| Formula | Space group | Case | Theory | Remark | Result |
|---|---|---|---|---|---|
| CaFeSn3 | I4mm | (100) surface, 7.1 Å film | PBEsol | doubtful | density of states within about 0.2 eV of the Fermi energy 0.863 states/eV per atom; spin polarization ratio near the Fermi energy -42.05 % |
| UCu2As2(11-20) surface | P-3m1 | t_film = 6.0 Å | PBEsol+SOC | - | density of states within about 0.2 eV of the Fermi energy 1.113 states/eV per atom; largest on-site spin moment 1.985 μB; largest single-atom μ_orb (magnitude) 2.619 μB |